Simulation summary

r2SCAN meta-GGA gives the Fe-Ni-Rh compound FeNiRh2 (space group I-4m2) a reflectance at 450 nm of 67 %, a reflectance at 550 nm of 70 %, a reflectance at 633 nm of 71 % and a reflectance at 650 nm of 71 %.
r2SCAN meta-GGA predicts that half-Heusler DyPtSb (remark: 4f levels left out) has an energy above the hull (EAH) of 0.0 meV per atom, a theoretical density of 11.24 g cm⁻³ and a formation energy E_f calculated with spin–orbit coupling (SOC) of -1.361 eV/atom.
r2SCAN shifted to the HSE06 gap gives Rb2Zn2TeO6 (space group C2/m) a direct absorption edge (α = 1 μm⁻¹) of 5.01 eV, a calculated onset–gap separation (E_onset − E_gap) of 1.09 eV, a direct absorption edge (α = 10 μm⁻¹) of 5.48 eV, a direct absorption coefficient at 589 nm of 0.00 per μm and an ideal solar cell efficiency for a 0.5 μm thick absorber with direct absorption only of 0.0 %.
r2SCAN meta-GGA predicts that Sr2Pd4SnAs3 (space group P-4m2) has a worst-axis ρ0λ of 19.0 ×10⁻¹⁶ Ω m².
r2SCAN meta-GGA predicts that WFeCo2 (space group P4/mmm) has a N(EF) with SOC of 0.33 per eV per atom and a cohesive energy per atom with spin-orbit coupling (SOC) of 5.18 eV/atom.
r2SCAN meta-GGA gives SrLa2F8 (space group Cm) an energy above the hull (EAH) of 72 meV per atom, a cohesive energy of 5.88 eV/atom and a theoretical density of 5.06 g cm⁻³.
HSE06 hybrid DFT gives triclinic rubidium niobate a calculated VBM–CBM gap of 5.1 eV.
r2SCAN shifted to the HSE06 gap predicts that the potassium calcium rhodium oxide K3Ca2RhO6 (space group C2/m) has a refractive index nb at 589 nm of 0.00, an a-axis refractive index at 589 nm of 1.51 and a refractive index at 589 nm normal to the ab plane of 2.28.
r2SCAN meta-GGA predicts that the Ba-In-Sn compound Ba3In2Sn9 (space group Immm) has a mean Bader charge on barium atoms of 1.25 e, a mean Bader charge on indium atoms of -0.07 e and a mean Bader charge on tin atoms of -0.40 e.
r2SCAN meta-GGA gives Ba2Au7Zn12 (space group P-6) a formation energy from the elements of -0.4 eV/atom.
r2SCAN+rVV10 predicts that C13H8N4O (space group P-1) has a hole effective mass at 21° from [110] of 3.1 mₑ and a m*h (∥ [1−10]) of 11 mₑ.
r2SCAN meta-GGA gives LiB6C (space group Amm2) a shortest C–C distance of 1.37 angstrom, a NN B–C separation of 1.58 angstrom, a shortest B–B distance of 1.72 angstrom and a NN Li–C separation of 2.22 angstrom.
r2SCAN shifted to the HSE06 gap predicts that bismuth pyrotitanate (Bi2Ti2O7) (space group C2/m) has a direct absorption edge (α = 1 μm⁻¹) of 4.21 eV, a calculated onset–gap separation (E_onset − E_gap) of 0.35 eV, a direct absorption edge (α = 10 μm⁻¹) of 4.34 eV, a direct absorption coefficient at 589 nm of 0.00 per μm and an ideal solar cell efficiency for a 0.5 μm thick absorber with direct absorption only of 0.0 %.
r2SCAN meta-GGA predicts that the tantalum zinc silicide Ta4ZnSi (space group I422) has a lightness in the CIE L*a*b* color space of 77, a CIE 1976 a* coordinate of 1, a CIELAB b* (+ yellow, − blue) of -1 and a CIELAB chroma of 2.
r2SCAN meta-GGA predicts that Ba2Ag4SbAs3 (space group P-4m2) has an EFG tensor eigenvalue Vzz for Ba of 2.75 ×10²¹ V/m², a ηQ(Ba) of 0.21, a Ba NQCC (absolute value) of 15.7 MHz, a highest ν_NQR(Ba) of 7.91 MHz, an EFG tensor eigenvalue Vzz for Sb of -31.7 ×10²¹ V/m² and a ηQ(Sb) of 0.00.
r2SCAN meta-GGA gives the Ce-Ni-Sn compound CeNi2Sn2 (space group I4/mmm) a Ce 5d PDOS at EF (states/eV/Ce atom) of 0.82, a Ce 4f PDOS at EF (states/eV/Ce atom) of 0.58, a Ni 3d PDOS at EF (states/eV/Ni atom) of 0.79, a Sn 5s PDOS at EF (states/eV/Sn atom) of 0.040 and a Sn 5p PDOS at EF (states/eV/Sn atom) of 0.37.
r2SCAN meta-GGA gives the barium titanium iridium oxide Ba4TiIr2O10 (space group Cmc2_1) a calculated VBM–CBM gap of 0.6 eV.
r2SCAN meta-GGA predicts that the Ca-Sc-Ni compound CaScNi10 (space group Pmmm) has a mean Bader charge on calcium atoms of 1.35 e, a mean Bader charge on scandium atoms of 1.68 e and a mean Bader charge on nickel atoms of -0.30 e.
r2SCAN meta-GGA gives the strontium aluminum silicide Sr4AlSi3 (space group Pmm2) a mean Sr Bader volume of 22.0 Å³, a mean Al Bader volume of 31.8 Å³ and a mean Si Bader volume of 37.7 Å³.
r2SCAN+rVV10 predicts that the barium palladium antimonide BaPdSb (space group I4_1md) has a Re εr at 633 nm wavelength of -0.75 and an Im(ε) at 633 nm of 9.0.
r2SCAN meta-GGA predicts that the lanthanum aluminum nitride La2AlN3 (space group C2/c) has a number of 5d electrons per lanthanum atom in filled states of 1.4, a band center ε_5d − E_VBM of occupied La states of -1.87 eV, a number of 4f electrons per lanthanum atom in filled states of 0.2, a band center ε_4f − E_VBM of occupied La states of -1.11 eV, a number of 3p electrons per aluminum atom in filled states of 0.9 and a band center ε_3p − E_VBM of occupied Al states of -3.27 eV.
r2SCAN shifted to the HSE06 gap predicts that NdS2 (space group P21/c) has a zero-frequency electronic refractive index of 2.79, a clamped-ion dielectric permittivity ε(∞) of 7.80, an index of refraction n for 589 nm light of 3.07, a Δn(λ → ∞) of 0.339, a birefringence at 589 nm of 0.523 and a direct absorption edge (α = 1 μm⁻¹) of 2.56 eV.
r2SCAN meta-GGA predicts that the Pd-Cu-Au compound Pd14CuAu (space group Amm2) has a calculated fundamental gap including spin–orbit effects of 0.00 eV.
r2SCAN meta-GGA predicts that the Lu-Pt compound Lu5Pt3 (space group P6_3/mcm) has a theoretical density of 13.7 g cm⁻³.